Formula, Space group, Theory, Total magnetic moment per atom [μB/atom]
LiY2SbO6, P21/c, r2SCAN, 0.00
orthorhombic Ca2Hg5In, "Pmmn, no. 59", r2SCAN, 0.00
monoclinic Sr2ZrTaO6, "P2_1/c, no. 14", r2SCAN, 0.00
La2HfRuO6, P21/c, r2SCAN, 0.00